Relaxed structures from a DFT study of an ordered monolayer of the carboxylic acid C11H5F17O2 (R-COOH → RCOO* + H*, R = 1H,1H,2H,2H-perfluorodecyl, H* on a surface anion) on bare tetragonal SrTiO3(001), TiO2-ended

They can include metastable forms, forms that only their symmetry keeps from distorting, and reference structures, such as a clean host or a free molecule. Many lattices were held, and may come from another functional. Learned potentials proposed many of the starting structures, and made any amorphous part.

A slab (11 C, 17 F, 5 H, 34 O, 8 Sr and 12 Ti atoms), relaxed in rev-vdW-DF2 with the first 20 atoms held:
87
Lattice="5.5023 0 0 0 11.0046 0 0 0 42" pbc="T T F"
O 1.368 1.44 1.019
O 4.113 1.425 1.011
O 1.376 4.192 1.007
O 4.133 4.176 1
O 1.368 6.943 1.019
O 4.113 6.927 1.011
O 1.376 9.694 1.007
O 4.133 9.678 1
Ti 2.747 2.672 1.094
Ti 5.495 5.42 1.092
Ti 2.747 8.175 1.094
Ti 5.495 10.922 1.092
Sr 5.501 2.709 2.84
Sr 2.739 5.46 2.839
Sr 5.501 8.211 2.84
Sr 2.739 10.963 2.839
O 5.492 0.015 2.94
O 2.755 2.787 2.94
O 5.492 5.518 2.94
O 2.755 8.289 2.94
O 1.239 4.038 4.846
O 1.26 9.503 4.843
O 1.492 1.282 4.908
O 4.003 4.29 4.917
Ti 5.495 5.441 4.887
O 1.497 6.768 4.894
Ti 2.731 8.215 4.887
O 3.997 9.755 4.937
O 4.24 1.514 4.991
Ti 2.744 2.71 4.977
O 4.245 7.016 4.984
Ti 5.495 10.954 4.957
Sr 0.026 2.725 6.902
O 2.654 2.937 6.878
O 0.109 5.454 6.926
Sr 2.739 5.486 6.886
O 2.65 8.278 6.899
Sr 5.472 8.253 6.91
O 0.129 10.905 6.852
Sr 2.716 10.96 6.894
O 4.115 1.333 8.393
O 1.366 1.491 8.742
O 4.193 9.604 8.726
Ti 5.394 5.527 8.766
O 4.1 6.853 8.791
Ti 2.658 8.253 8.75
Ti 5.459 10.923 8.842
Ti 2.834 2.544 8.874
O 4.277 4.083 8.856
O 1.368 6.95 8.903
O 1.446 9.726 8.931
O 1.59 4.316 9.246
H 2.235 4.957 9.618
O 4.937 0.417 10.768
O 3.249 1.952 10.813
C 3.947 1.011 11.314
F 3.161 8.862 11.307
F 5.412 5.858 11.424
F 0.466 8.5 11.741
F 2.476 6.348 11.824
H 1.592 10.93 11.839
F 5.227 3.572 12.347
C 2.596 9.174 12.542
C 3.53 0.547 12.699
C 0.341 5.839 12.724
C 2.277 10.647 12.656
C 1.63 6.72 12.831
C 1.351 8.261 12.75
F 1.821 3.945 12.957
H 4.361 0.029 13.195
C 0.523 4.325 13.151
H 3.273 1.443 13.282
F 4.86 6.382 13.492
F 3.522 8.801 13.496
H 1.726 10.762 13.599
F 0.774 8.627 13.944
F 2.223 6.453 14.032
F 0.565 1.714 14.177
C 0.11 4.021 14.64
F 4.248 3.985 14.704
C 0.67 2.659 15.163
F 1.984 2.824 15.472
F 0.561 4.998 15.474
F 4.26 1.56 16.117
C 5.464 2.082 16.432
F 0.732 1.095 16.944
F 5.302 3.042 17.368
